r2SCAN+rVV10 predicts that ZnCu2SiS4(100) (P2_1/m) has a surface energy of 0.3 J/m2.